First-principles data

| Formula | Space group | System | Method | Remark | Result |
|---|---|---|---|---|---|
| aqueous cleavage of the Sn-O bond of Sn(OH)3-OSn(OH)2CH3 (a cluster model of a tin-oxo resist) by HF with H3O⁺ | - | 3 further explicit waters, etchant at 1 mol/L, its parts already together, a path on which the metal first binds the new group | LC-ωPBE-D3(BJ)/SMD//B3LYP-D4 | this method missed its lab check; includes the metal's uptake of water; the metal may hold too few waters; forms with a further bridge, which can be much lower, were left out | free energy of TS1 (Sn–F formation with H transfer) relative to the isolated reactants at 25 °C -47.2 kJ/mol; Gibbs free energy of the intermediate (bond intact, new non-water ligand on the metal) relative to the separated reactants at 25 °C -117.0 kJ/mol; Gibbs free energy change ΔG on going from the separated reactants to the second TS (Sn–O scission) at 25 °C -70.7 kJ/mol; Gibbs free energy of the product complex relative to the separated reactants at 25 °C -98.0 kJ/mol |
| sinoite (disilicon dinitride oxide) | - | (P(Si)–P(Si)) defect complex, charge -1, spin 1/2, about C1 symmetry, nucleus: Si with 1 O at 1.63 Å and 3 N at 1.71 to 1.74 Å, 2.98 Å from the atom with the most spin | r2SCAN on HSE06 geometries | this charge is never the stable one; the isotropic part lacks core polarization | isotropic HFCC of ²⁹Si -57.6 MHz; axial component b of the ²⁹Si hyperfine tensor (A∥ = a + 2b) -2.67 MHz |
| amorphous Ga-Zn oxide (Ga:Zn = 1:5) | - | O atom (bonded to 4 Zn at 1.92 to 2.02 Å), defect-free, quenched sample 7 | HSE06 on r2SCAN geometries | such values missed their lab check; a learned potential made the glass | oxygen-17 quadrupolar coupling C_Q -1.31 MHz |
| AlN (aluminum nitride) | - | (Mg(Al)–Zn(Al)) defect complex, charge -1, spin 1/2, about Cs symmetry, nucleus: Zn with 4 N at 1.97 to 2.11 Å, part of the defect, 2.11 Å from the atom with the most spin | r2SCAN on HSE06 geometries | - | eQV_zz/h (⁶⁷Zn) 38.4 MHz; Voronoi spin population of the atom 0.059 electrons |
| bixbyite yttria | - | Fe(Y), on the 8a site with 6 O neighbours at a mean 2.28 Å | DFT-HSE06 | a charge may not be stable; a further charge may be stable; this method missed its lab check | most positive stable charge state 2 e |
| α-aluminum oxide | - | (Ge(Al)–Zr(Al)) defect complex, charge -1, spin 1/2, about C3 symmetry, nucleus: O with 4 Al at 1.81 to 2.02 Å, 4.2 Å from the atom with the most spin, mean of 3 alike | DFT-HSE06 | the sign means little, as η is near 1 | ¹⁷O quadrupole coupling constant 2.16 MHz; nuclear quadrupole coupling asymmetry η 0.98 |
| elementary step H2* → 2 H* on the Si-terminated (10-12) surface of TaSi2 bearing 5.2 preadsorbed Cl per nm² | - | 1.53 nm² cell | harmonic transition-state theory on r2SCAN+rVV10//rev-vdW-DF2 | the same calculation in rev-vdW-DF2 missed its lab check on clean surfaces' barriers | log10 k_fwd (s⁻¹) at 200 °C 9.0; log10 k_fwd (s⁻¹) at 300 °C 9.1; log10 k_fwd (s⁻¹) at 400 °C 9.2; log10 of the reverse rate constant in s⁻¹ at 300 °C, per site at unit coverages 7.8; log10(s_r) at 300 °C, with s_r the reactive sticking coefficient without blocking by the layer -2.5 |
| hydroxylated MgO(111) (13.1 bridging OH/nm²) | - | Ti atom (in Cl3Ti; bonded to 3 Cl, and to 3 O of the surface) of the adsorbed product of the step O-H* + TiCl4 → O-TiCl3* + HCl, coverage 1.09 per nm² | r2SCAN ΔSCF on r2SCAN+rVV10 geometries | not checked against measurements; the product may have lower forms; less sure, as electrons probably drifted into a level that the hole pulls down; less sure for a transition metal in a compound | Ti 2p3/2 core-level shift with respect to Ti bound to 4 Cl atoms in gaseous TiCl4 -4.54 eV; final-state contribution to the Ti 2p3/2 core-level shift relative to Ti bonded to 4 Cl in gas-phase TiCl4 -1.16 eV |
| F2 adsorbed on hydroxylated monoclinic HfO2(001), with 7.6 bridging OH per nm² | - | coverage 0.95 per nm², reacted: split into 2 × F (on Hf), 1 F-F bond opened | ωB97M-V//r2SCAN+rVV10 | not checked against measurements; other products may be lower | reactive adsorption energy relative to the gas-phase molecule (negative = exothermic) -4.10 eV |
| α-quartz SiO2(0001) with a geminal silanol density of 9.7 nm⁻² | - | etch step (*O)2SiF2 + ClF3(g) → (*O)SiF3 + *OClF2 (ClF3 breaking the Si-O back bond), 1.44 nm² cell | r2SCAN+rVV10 | not checked against measurements | ΔE_ads prior to reaction (< 0 when bound) -0.64 eV; product energy relative to the separated reactants 0.27 eV |
| NiSi | Pnma | interstitial Cd | DFT-r2SCAN | not checked against measurements; it pushes an atom of Ni off its site | E_sol(Cd) vs. bulk Cd 3.56 eV |
| otherwise H-covered diamond(110) | - | reaction BH2* → BH* + H* (decomposition of an adsorbed fragment; the group's H moves to a surface C atom that is bonded to its site) at two bonded surface atoms (C-BH2 and bare C), 1.07 nm² cell | rev-vdW-DF2//r2SCAN+rVV10 | not checked against measurements; other bonds change too; the surface rearranged as it relaxed | E_rxn 0.20 eV |